DFT results

c-Si, (Te_{Si} + Bi_{Si}) complex, spin-polarized, total moment 1 μB at charge state +2 and 0 μB at charge state +1 by DFT-HSE06 (remark: one charge is never the lowest (negative U); it has rearranged away from the named sites; the pair isn't bound at some charges; other motions may carry the capture; one vibration describes it poorly; such barriers missed their lab check, and real ones can be far lower) → Marcus capture barrier (electron capture at charge +2) 0.23 eV
4H-SiC, (Mg_{Si} + Mg_{Si}) complex, hk configuration on the Si sublattice, M = 5 μB (q = +1) and 4 μB (q = 0), metastable geometry in the 0 charge state by DFT-HSE06 (remark: the spin is unsure; such barriers missed their lab check, and real ones can be far lower) → Marcus capture barrier (hole capture at charge 0) 0.00 eV